DFT results

| Formula | Symmetry | Theory | Bulk modulus [GPa] |
|---|---|---|---|
| monoclinic ZnHgCd$_{2}$TeSe$_{2}$S | Pm | Stillinger-Weber (force field) | 57 |